DFT results

## hcp Ni, (0001) facet, 4.0 Å slab
DFT-PBEsol results
net magnetic moment μ: 0.69 μB per atom

## HfTiSi2 (Pmc21, No. 26), (010) facet, 10.3 Å slab
r2SCAN+SOC results
remark: doubtful: it includes the strain energy of another functional's geometry
surface energy: 2.53 J m⁻²

## Ge2Si5C (I-4), (100) surface, 7.9 Å film
DFT-PBEsol results
remark: doubtful: it includes the strain energy of another functional's geometry
surface energy: 1.47 J m⁻²

## W2MoSi6 (Fmmm, No. 69)
DFT-PBE results
bulk elastic modulus: 214 GPa

## Be2YN2Br (P-6m2, No. 187)
DFT-r2SCAN results
remark: doubtful
N(E) within ~0.4 eV of E_F: 0.199 states/eV per atom

## Bi2RuFeO6 (R3, No. 146)
DFT-PBEsol results
lattice parameter a: 5.618 Å
lattice parameter c: 13.29 Å
ρ: 9.200 g/cm3
average nearest-neighbor distance ⟨d_NN⟩: 2.069 Å
average distance between Bi and its 6 nearest neighbours: 2.385 Å

## Ti2Pt2GeSi (R3m, No. 160), Vac_Ge (q = 0), 24-atom cell, μ_i = μ_i(pure element)
DFT-PBEsol results
E_f: 4.01 eV

## W2S2SeTe (P3m1, No. 156), Mo_W (next to 3 S and 3 Te), sublattice concentration 1/8
r2SCAN+D3(BJ) results
energy of substitution: -0.48 eV